Calculated properties

## AlTa2O6 (space group P4_2/mnm, #136)
r2SCAN+rVV10 results
shear modulus μ: 130 GPa
Young's modulus (Y): 336 GPa

## Al2Ti7O15 (space group C2/m, #12)
r²SCAN results
shear modulus μ: 95 GPa
Young's modulus (Y): 249 GPa

## Ba5BiIr4O18 (space group P1)
GGA-PBEsol results
shear modulus μ: 24 GPa
Young's modulus (Y): 64 GPa

## FeIrBr6 (space group P-31c, #163)
r2SCAN+U+rVV10 results
shear modulus μ: 13 GPa
Young's modulus (Y): 33 GPa

## PtSnSb (space group P2/m)
GGA-PBEsol results
shear modulus μ: 33 GPa
Young's modulus (Y): 89 GPa

## beta-triboron silicide
r2SCAN+rVV10 results
shear modulus μ: 139 GPa
Young's modulus (Y): 326 GPa

## LiInSnO4 (space group P4_122, #91)
r2SCAN+rVV10 results
shear modulus μ: 44 GPa
Young's modulus (Y): 118 GPa

## BeCN2 (space group I-4m2, #119)
r²SCAN results
shear modulus μ: 39 GPa
Young's modulus (Y): 107 GPa

## Mo2O(PO4)2 (space group Pnma, #62)
r2SCAN+U results
shear modulus μ: 38 GPa
Young's modulus (Y): 97 GPa

## GeSb4Se4 (space group P-3m1, #164)
r²SCAN results
shear modulus μ: 14 GPa
Young's modulus (Y): 35 GPa

## ScHf2N3 (space group P-3m1, #164)
r²SCAN results
shear modulus μ: 183 GPa
Young's modulus (Y): 444 GPa

## GaSbTe2 (space group R-3m)
r2SCAN+rVV10 results
shear modulus μ: 33 GPa
Young's modulus (Y): 78 GPa

## Cu4S3I (space group Pmn2_1, #31)
r2SCAN+rVV10 results
shear modulus μ: 18 GPa
Young's modulus (Y): 50 GPa

## Hf3Ge2 (space group P4/mbm)
r²SCAN results
shear modulus μ: 93 GPa
Young's modulus (Y): 230 GPa

## Ca12Fe8Zr7SnSi4O48 (space group P-1, #2)
r2SCAN+U results
shear modulus μ: 65 GPa
Young's modulus (Y): 166 GPa

## Li2CeMnO4 (space group I-4m2, #119)
r2SCAN+U results
shear modulus μ: 49 GPa
Young's modulus (Y): 125 GPa

## Co4Ni (space group I4/m, #87)
r²SCAN results
shear modulus μ: 86 GPa
Young's modulus (Y): 228 GPa

## Sr5Ca3Si4 (space group Pm, #6)
r²SCAN results
shear modulus μ: 23 GPa
Young's modulus (Y): 57 GPa

## Ba5Bi3O (space group I4/mcm)
r²SCAN results
shear modulus μ: 19 GPa
Young's modulus (Y): 46 GPa

## Ni2BiTe (space group P-6m2, #187)
r2SCAN+rVV10 results
shear modulus μ: 44 GPa
Young's modulus (Y): 116 GPa

## CuGaOS (space group P4/nmm)
r²SCAN results
shear modulus μ: 33 GPa
Young's modulus (Y): 90 GPa

## V4Ru5Zn (space group P4/mmm, #123)
r²SCAN results
shear modulus μ: 110 GPa
Young's modulus (Y): 286 GPa

## V4Mo3Al (space group P4/mmm, #123)
GGA-PBEsol results
shear modulus μ: 72 GPa
Young's modulus (Y): 193 GPa

## SrPd4Al8 (space group I4/mmm)
r2SCAN+rVV10 results
shear modulus μ: 75 GPa
Young's modulus (Y): 186 GPa